Computed values

Mg on Ga's site near the interface of amorphous HfO2 on amorphous InGa3Zn2O8, 0.5 Å into the amorphous InGa3Zn2O8 from interface 2, at a site bonded to 4 O / TASK (remark: one site in one model; a metastable level in HSE06; the same calculation in HSE06 missed its lab check) / transition level above valence band of amorphous InGa3Zn2O8 (0/-1) 0.10 eV
O-deficient, Ba-doped monoclinic HfO2 (P21/c), 6.25% of cation sites holding Ba and 3.12% of O sites empty for charge neutrality, -2% biaxial strain relative to the polar phase's (111) plane, lowest-energy orientation for this phase, one Hf30Ba2O62 SQS cell / r2SCAN+rVV10 (remark: the monoclinic phase is strongly distorted) / density 9.937 g/cm³ / effective polar phonon frequency 303 cm-1
bare GaAs (110) substrate, surface As atom (bonded to 3 Ga, and to Sn of the adsorbate; 0.4 Å below the adsorbate-free surface's top heavy atom) beside intact adsorbed Sn(NMe2)4, coverage 0.74 × 10¹⁴ cm⁻² / r2SCAN on r2SCAN+rVV10 geometries (remark: partly dissociated, with a bond stretched by over 18%) / Bader charge of As (ground state) -0.77 e / Bader charge of As (with the core hole, counting its charge) -0.81 e
(101) face of α-cristobalite (SiO2) bearing 4.9 single silanols (≡Si–OH) per square nanometre, reaction O-H* + SiF4 → O-SiF3* + HF (first ligand exchange), 1.63 nm² supercell / r2SCAN+rVV10 / lower bound on the transition state's imaginary frequency 231 cm-1